Simulation summary

## CuAu-I GaAlAs2, Li at the Ga position, an ordered alloy
HSE06 hybrid DFT results
remark: may be too deep
transition level above valence band (0/-1): 0.25 eV
transition level below conduction band (0/-1): 1.60 eV
transition level above valence band (-1/-2): 0.49 eV
transition level below conduction band (-1/-2): 1.36 eV

## bixbyite In2O3 [Ia-3], C on O's site next to Ga on In's site, charge +2, on the In site with 6 O at 2.13 to 2.23 Å, atom: O with 1 C at 1.28 Å and 2 In at 2.26 to 2.40 Å, 1.3 Å from the defect
r2SCAN ΔSCF results
remark: such values missed their lab check; less sure, as charge may have moved towards the hole
core-level O 1s binding-energy shift (relative to the perfect crystal): 3.08 eV
final-state (screening) part of the O 1s shift (relative to the perfect crystal): 0.35 eV